Calculations on Cd2 Ge2 O7 Zn1 (space group No. 113) with MACE-MPA-0 (machine-learned potential) yield a cell volume per atom of 14.4 Å3/atom.

Calculations on the Au-In-Sn compound Au2InSn (space group No. 166) with MACE-MPA-0 (machine-learned potential) (remark: doubtful: it relaxed to a cell whose proportions differ from the given one's by over 8%) yield an incompressibility of 55 GPa.

With AM05, we obtain for rubidium chromium sulfide (RbCr5S8) (space group No. 12) (biaxially strained by +1.5% in the (001) plane) a total magnetic moment per atom of 1.07 μB per atom.

Calculations on calcium gold zinc antimonide (Ca3Au2Zn2Sb4) (space group No. 164) (biaxially strained by +2.4% in the (0001) plane) with r2SCAN yield a unit-cell parameter a of 4.698 angstrom, a c of 15.27 angstrom, a mass density of 6.438 g/cc, a mean nearest-neighbour distance of 2.892 angstrom, a shortest Sb–neighbor distance in the first coordination shell of 2.720 angstrom and a maximum first-shell bond length around antimony of 2.788 angstrom.